Simulation summary

| Compound | Case | Theory | Remark | Result |
|---|---|---|---|---|
| dissociation of adsorbed HCHO into adsorbed HCO and H on Cl-precovered Ru(0001) (5.9 Cl atoms per nm²) | slab area 1.02 × 10⁻¹⁴ cm² per cell | harmonic transition-state theory on optB88-vdW//rev-vdW-DF2 | the same calculation in rev-vdW-DF2 missed its lab check on clean surfaces' barriers | log10 of the forward rate coefficient in s⁻¹ at 200 °C 12.1; log10 of the forward rate coefficient in s⁻¹ at 300 °C 12.3; log10 of the forward rate coefficient in s⁻¹ at 400 °C 12.5; base-10 logarithm of the per-site reverse rate constant in s⁻¹ at 300 °C and unit coverages 7.3 |
| reaction MoH2Cp2* + H* → MoH2(Cp)* + CpH* on Mo(321) | - | harmonic transition-state theory on rev-vdW-DF2 | this method missed its lab check on barriers; an adsorbate's ring lies on the surface, and has nearly left its metal; only an estimate, as no saddle converged | base-10 logarithm of the per-site forward rate constant in s⁻¹ at 200 °C and unit coverages -5.4; base-10 logarithm of the per-site forward rate constant in s⁻¹ at 300 °C and unit coverages -2.4; base-10 logarithm of the per-site forward rate constant in s⁻¹ at 400 °C and unit coverages -0.2 |
| H2O* → OH* + H* on Cp-precovered Rh(211) (1.7 Cp/nm²) | slab area 1.78 × 10⁻¹⁴ cm² per cell | harmonic transition-state theory on RPBE//rev-vdW-DF2 | the search may have missed a lower arrangement of the layer | log10 of the forward rate coefficient in s⁻¹ at 200 °C 5.5; log10 of the forward rate coefficient in s⁻¹ at 300 °C 6.7; log10 of the forward rate coefficient in s⁻¹ at 400 °C 7.5; base-10 logarithm of the per-site reverse rate constant in s⁻¹ at 300 °C and unit coverages 2.6 |